Co2 O7 V2 (C2/m, #12) by MACE-MPA-0 (machine-learned potential) (remark: without LO-TO splitting) -> highest zone-center phonon frequency 853 cm-1
Ba2 Mo1 O6 Ti1 (I4/mmm, #139), neutral O vacancy (VO), cell size N$_{atoms}$ = 30 by HSE06 hybrid DFT -> density of states within about 0.4 eV of the Fermi level 0.363 states/eV per atom
Al1 La14 Sn1 (P4/mmm, #123), neutral La vacancy (VLa) (site 2 of 5), cell size N$_{atoms}$ = 32 by r2SCAN meta-GGA -> density of states within about 0.4 eV of the Fermi level 1.343 states/eV per atom
modified spinel Mg$_2$SiO$_4$ by HISS -> calculated widest gap near the Fermi level 7.996 eV, calculated gap between filled and empty levels 7.996 eV; vs measured: Mg2SiO4 (forsterite, Pnma): band gap 8.4 eV (single crystal)
Pt2 Si1 Y1 (Pnma, #62), Ge substitutional on Si (GeSi), substituted fraction x = 1/8 by optB88-vdW -> density of states within about 0.4 eV of the Fermi level 0.373 states/eV per atom
La4 Mg5 Y1 (P4/mmm, #123) by r2SCAN meta-GGA -> density of states within about 0.2 eV of the Fermi level 1.078 states/eV per atom
(100)-oriented Ba1 P1 Ru1 surface (P4/nmm, #129), thickness t = 4.0 Å by r2SCAN+rVV10 -> work function 3.5 eV
Ca1 In5 Pd1 (P4/mmm, #123), neutral Ca vacancy (VCa), cell size N$_{atoms}$ = 28 by HSE06 hybrid DFT (remark: doubtful) -> density of states within about 0.4 eV of the Fermi level 0.312 states/eV per atom
N1 Sc2 Sn1 Ti1 (P4/mmm, #123), La substitutional on Sc (LaSc), substituted fraction x = 1/12 by r2SCAN meta-GGA -> lattice constant a 4.570 Å, lattice constant c 4.116 Å, mean distance from the doped site to its 2 nearest neighbours 2.479 Å, change in volume per atom 3.365 %
Mg1 Mo1 N2 (P6$_3$/mmc, #194), Mn substitutional on Mg (MnMg), 5.56% Mn doping by HSE06 hybrid DFT -> calculated widest gap near the Fermi level 1.187 eV, calculated gap between filled and empty levels 1.187 eV, net spin moment of the cell 5 μB, largest spin moment on one atom 4.242 μB
Mo2 Si6 Ta1 (C2/m, #12) by MACE-MPA-0 (machine-learned potential) (remark: without LO-TO splitting) -> highest zone-center phonon frequency 385 cm-1
ordered Si$_{0.25}$Ge$_{0.75}$S (Cm, #8) by r2SCAN+D3(BJ)-ATM (remark: doubtful: it includes the strain energy of another functional's geometry) -> formation energy -0.4 eV/atom
C1 Cu1 Ga1 La1 Os2 (P4mm, #99) by r2SCAN+SOC (remark: doubtful: it includes the strain energy of another functional's geometry) -> energy of mixing from LaOs2Ga2C and LaOs2Cu2C in the P4/mmm structure -74.17 meV/atom
As2 B1 In3 Sb2 (Cm, #8) by MACE-MPA-0+D3(BJ) (machine-learned potential) -> lowest optical phonon at the zone centre (negative if imaginary) 37.66 cm⁻¹
(110)-oriented Ge1 Pt1 Rh1 surface (F-43m, #216), thickness t = 4.1 Å by r2SCAN+SOC -> surface energy 1.8 J/m2
Ir6NiGa5, (001) film, about 13 Å thick ({110} on the underlying cubic axes) by r2SCAN meta-GGA -> net magnetic moment 0.2 μB/atom
(010)-oriented Ir1 Pt1 Si2 Zr2 surface (Pmn2$_1$, #31), thickness t = 13.1 Å by DFT (PBEsol) -> surface energy 2.6 J/m2
(11-20)-oriented Al3 As2 In1 Sb2 surface (P3m1, #156), thickness t = 8.5 Å by HSE06 hybrid DFT -> surface energy 0.4 J/m2
Ge1 O3 Zn1 (Pnma, #62), Ga substitutional on Ge (GaGe), substituted fraction x = 1/8 by r2SCAN meta-GGA -> substitution energy 1.2 eV
Mg1 Mo2 Si2 (P4/mbm, #127), neutral Mg on the Mo site (MgMo), cell size N$_{atoms}$ = 30 by r2SCAN-L -> density of states within about 0.4 eV of the Fermi level 0.272 states/eV per atom
Hf1 P2 Sc1 (I4$_1$/amd, #141) by DFT (PBEsol) -> elastic constant C33 307.9 GPa, elastic constant C44 54.35 GPa, Poisson's ratio (Hill average) 0.241, longitudinal speed of sound in a polycrystal 5.946 km/s, transverse speed of sound in a polycrystal 3.472 km/s, elastic Debye temperature 440.5 K
Ag3 Au1 In8 (P422, #89) by HSE06 hybrid DFT -> highest zone-centre vibration of the computed cell 156.6 cm⁻¹, energy of mixing from AgIn2 and AuIn2 in the I4/mcm structure -3.941 meV/atom
C1 N2 Ta6 (P-3m1, #164), neutral Ta vacancy (VTa) (site 2 of 3), supercell size: 36 atoms, reference: pure elements by r2SCAN+SOC (remark: doubtful: it includes the strain energy of another functional's geometry) -> formation energy 2.6 eV
MgHgS2 (Cm), (010) surface, 6.2 Å film by PBEsol+D3 -> ionization energy 5.9 eV
Y6Pd3In22Sn2 (P2), far pair by r2SCAN+SOC (remark: doubtful: it includes the strain energy of another functional's geometry) -> interaction energy of the pair (negative for attraction) 0.282 eV
(110)-oriented Ga2 Mn1 O4 surface (C2/m, #12), thickness t = 8.6 Å by N12 (remark: not the ground state; doubtful: it includes the strain energy of another functional's geometry) -> surface energy 0.8 J/m2
Cd1 O3 Sr2 (Immm, #71) by rVV10 -> calculated smallest direct gap 2.122 eV
(11-20)-oriented Cd1 Mg2 Se4 Zn1 surface (P3m1, #156), thickness t = 8.3 Å by HSE06 hybrid DFT -> mean distance to the nearest neighbour 2.492 Å, distance between the film's outermost nuclei 6.886 Å, shortest distance between two atoms 2.392 Å
Ca1 N4 P2 (Cc, #9), neutral N vacancy (VN) (site 2 of 4), supercell size: 28 atoms, reference: pure elements by r2SCAN meta-GGA -> formation energy 3.3 eV
Al4 As5 In4 P3 (Cm, #8), neutral As on the Al site (AsAl) (next to 1 As and 3 P), supercell size: 32 atoms, reference: pure elements by vdW-DF3-opt2 (remark: doubtful: it includes the strain energy of another functional's geometry) -> formation energy 2.4 eV
sigma-Ni2P2O7 (P21/c), (010) surface, 14.7 Å film by HSE06 hybrid DFT (remark: not the ground state) -> mean distance to the nearest neighbour 1.612 Å, distance between the film's outermost nuclei 14.05 Å, shortest distance between two atoms 1.513 Å
Cd1 Ga1 Ge1 In1 N4 (I-4, #82) by rSCAN -> mean electron effective mass 0.11 m_e